Calculations on the (211) surface plane of AlCu [Pm-3m, cubic] with r2SCAN yield an E_vac − E_F of 4.6 eV.

With r2SCAN, we obtain for the (100) surface plane of Ga16Co15U [Fm-3m, cubic] an E_vac − E_F of 4.4 eV.

Calculations on the (113) surface of La4Cu2Te3 [C2/m] with PBEsol yield an E_vac − E_F of 2.9 eV.

Calculations on the (150) surface plane of NiWB2 [Cmcm, orthorhombic] with r2SCAN yield an E_vac − E_F of 4.8 eV.

Calculations on the (10-11) surface plane of Ir3Si2 [P-3m1, trigonal] with r2SCAN yield an E_vac − E_F of 4.9 eV.

Calculations on the (11-22) surface plane of Ga2Ni2Ge [P63/mmc, hexagonal] (no spin) with r2SCAN yield an E_vac − E_F of 4.5 eV.

With r2SCAN, we obtain for the (22-41) surface of Ni2PtGa3 [P6/mmm] (no spin) an E_vac − E_F of 4.6 eV.

With PBEsol, we obtain for the (131) surface plane of Nd5NSe4 [C2/m, monoclinic] an E_vac − E_F of 2.6 eV.